First-principles data

Compound & Symmetry & System & Functional & Remark & Result \\
\hline
diamond cubic Si & Fd$\bar{3}$m & interstitial germanium, charge +1, spin 1/2, about C3v symmetry, nucleus: Si with 4 Si at 2.38 to 2.40 Å and 1 Ge at 2.71 Å, 2.71 Å from the atom with the most spin & DD-PBE0 on HSE06 geometries & this charge is never the stable one; probably depends on the cell's size & atomic spin population (Voronoi partitioning) 0.021 electrons \\
4H-SiC & - & substitutional phosphorus on the silicon site paired with interstitial oxygen, 4H polytype, charge 0, spin 1/2, on the hexagonal site of Si, about Cs symmetry, nucleus: P with 1 O at 1.59 Å and 3 C at 1.81 to 1.83 Å, part of the defect and with the most spin & DD-PBE0 on HSE06 geometries & this charge is never the stable one & atomic spin population (Voronoi partitioning) 0.292 electrons \\
monoclinic HfO$_{2}$ & - & interstitial cobalt, charge +3, spin 1, about Ci symmetry, nucleus: Hf with 7 O at 2.03 to 2.24 Å, 3.0 Å from the atom with the most spin, mean of 2 alike & HSE & - & atomic spin population (Voronoi partitioning) 0.001 electrons \\
β-Si$_{3}$N$_{4}$ & P6$_{3}$/m & substitutional phosphorus on the silicon site paired with a nitrogen vacancy defect, charge -1, spin 1/2, on the N site with 3 Si at a mean 1.74 Å, about C1 symmetry, nucleus: P with 3 N at 1.74 to 1.78 Å, part of the defect and with the most spin & HSE & this charge is never the stable one & atomic spin population (Voronoi partitioning) 0.223 electrons; atomic s spin population ρ$_{s}$ (PAW sphere) -0.006 electrons; PAW-sphere p spin population of the atom 0.055 electrons; d-orbital spin population in the atom's PAW sphere 0.045 electrons \\
sinoite (Si$_{2}$N$_{2}$O) & - & oxygen vacancy defect, charge +1, spin 1/2, about Cs symmetry, nucleus: Si with 3 N at 1.69 to 1.70 Å, with the most spin, mean of 2 alike & HSE & this charge is never the stable one & atomic spin population (Voronoi partitioning) 0.308 electrons; atomic s spin population ρ$_{s}$ (PAW sphere) 0.019 electrons; PAW-sphere p spin population of the atom 0.057 electrons; d-orbital spin population in the atom's PAW sphere 0.017 electrons \\
cubic Y$_{2}$O$_{3}$ & Ia$\bar{3}$ & native oxygen interstitial, charge +1, spin 1/2, about C1 symmetry, nucleus: Y with 6 O at 2.16 to 2.32 Å, 2.29 Å from the atom with the most spin & PBEsol on HSE06 geometries & - & atomic spin population (Voronoi partitioning) -0.005 electrons \\
β-Ga$_{2}$O$_{3}$ & - & substitutional iron on the gallium site paired with interstitial hydrogen, charge +1, spin 5/2, on the Ga site with 6 O at a mean 2.00 Å, about Cs symmetry, nucleus: Fe with 6 O at 1.92 to 2.16 Å, part of the defect and with the most spin & HSE & - & atomic spin population (Voronoi partitioning) 4.294 electrons; atomic s spin population ρ$_{s}$ (PAW sphere) 0.014 electrons; PAW-sphere p spin population of the atom 0.025 electrons; d-orbital spin population in the atom's PAW sphere 4.215 electrons \\
wurtzite ZnO & - & substitutional copper on the zinc site paired with a zinc vacancy defect, charge -2, spin 1/2, about Cs symmetry, nucleus: Cu with 4 O at 1.82 to 2.08 Å, part of the defect and with the most spin & DD-PBE0 on HSE06 geometries & - & atomic spin population (Voronoi partitioning) 0.749 electrons \\
alpha-quartz SiO2 & P3221 & Ge on Si's site next to interstitial O, charge +2, spin 1, about C1 symmetry, nucleus: Si with 4 O at 1.55 to 1.93 Å, 2.77 Å from the atom with the most spin & DD-PBE0 on HSE06 geometries & - & atomic spin population (Voronoi partitioning) 0.018 electrons \\
zinc-blende GaAs & F$\bar{4}$3m & interstitial nitrogen, charge 0, spin 1/2, about C2v symmetry, nucleus: Ga with 1 N at 1.92 Å and 3 As at 2.42 to 2.56 Å, 3.01 Å from the atom with the most spin, mean of 2 alike & r2SCAN on HSE06 geometries & - & atomic spin population (Voronoi partitioning) 0.012 electrons \\
zircon-type HfSiO$_{4}$ & - & substitutional phosphorus on the silicon site, charge 0, spin 1/2, about C2 symmetry, nucleus: Hf with 8 O at 2.11 to 2.30 Å, 3.01 Å from the atom with the most spin, mean of 2 alike & PBEsol on HSE06 geometries & this charge is never the stable one & atomic spin population (Voronoi partitioning) 0.009 electrons \\
monoclinic HfZrO$_{4}$ & Pc & substitutional fluorine on the oxygen site paired with an oxygen vacancy defect, polar orthorhombic phase, Hf and Zr in alternate (001) planes, charge 0, spin 1/2, on the O site with 2 Hf and 1 Zr at a mean 2.11 Å and the O site with 2 Hf and 2 Zr at a mean 2.19 Å, about C1 symmetry, nucleus: Hf with 5 O at 2.09 to 2.22 Å and 1 F at 2.19 Å, 3.21 Å from the atom with the most spin & r2SCAN on HSE06 geometries & - & atomic spin population (Voronoi partitioning) 0.171 electrons \\
cubic diamond (C) & - & nitrogen at a substitutional site paired with a monovacancy, charge -1, spin 1, about C3v symmetry, nucleus: C with 4 C at 1.54 to 1.56 Å, 2.45 Å from the atom with the most spin, mean of 6 alike & r2SCAN on HSE06 geometries & - & atomic spin population (Voronoi partitioning) 0.031 electrons \\
monoclinic InGaZnO$_{4}$ & P2/m & substitutional fluorine on the oxygen site paired with interstitial fluorine, Ga and Zn ordered in rows, charge +2, spin 1, on the O site with 2 Ga and 2 Zn at a mean 1.99 Å, about C1 symmetry, nucleus: F with 1 Ga at 1.89 Å and 2 Zn at 2.00 to 2.03 Å, part of the defect, 4.51 Å from the atom with the most spin & r2SCAN on HSE06 geometries & the defect's images may have set the spin's place & atomic spin population (Voronoi partitioning) 0.020 electrons \\
zinc-blende SiGe & F-43m & vacancy of Si next to interstitial H, an ordered alloy, charge -1, spin 1, about C3v symmetry, nucleus: Si with 4 Ge at 2.40 to 2.41 Å, 6.19 Å from the atom with the most spin, mean of 6 alike & HSE & - & atomic spin population (Voronoi partitioning) 0.017 electrons; atomic s spin population ρ$_{s}$ (PAW sphere) 0.001 electrons; PAW-sphere p spin population of the atom 0.007 electrons \\
monoclinic ZrO$_{2}$ & P2$_{1}$/c & oxygen vacancy defect paired with interstitial hydrogen, charge -2, spin 1/2, on the O site with 4 Zr at a mean 2.21 Å, about C1 symmetry, nucleus: O with 4 Zr at 2.10 to 2.31 Å and 1 H at 2.27 Å, 4.05 Å from the atom with the most spin & r2SCAN on HSE06 geometries & - & atomic spin population (Voronoi partitioning) 0.032 electrons \\
zinc-blende InP & - & substitutional oxygen on the phosphorus site, charge 0, spin 1/2, about Td symmetry, nucleus: P with 4 In at 2.56 Å, 7.23 Å from the atom with the most spin, mean of 12 alike, the higher in isotropic coupling's size of 2 such & r2SCAN on HSE06 geometries & - & atomic spin population (Voronoi partitioning) 0.001 electrons \\
alpha-Al2O3 & R-3c & Hf on Al's site, charge 0, spin 1/2, about C3 symmetry, nucleus: Al with 6 O at 1.82 to 1.99 Å, 2.91 Å from the atom with the most spin, mean of 3 alike & r2SCAN on HSE06 geometries & - & atomic spin population (Voronoi partitioning) 0.003 electrons \\